Compound  Symmetry  Theory  Remark  Formation energy [eV/atom]
LaPd2  Fd-3m  GGA-PBEsol  doubtful: two programs disagree under PBEsol  -0.78